Within r²SCAN+rVV10, MoIr2O7 (P2_1/c, No. 14) is found to have an atomic volume of 11.1 A^3/atom.
Within r²SCAN+rVV10, HfInYTe5 (P3m1, No. 156) is found to have a formation energy of -0.96 eV per atom.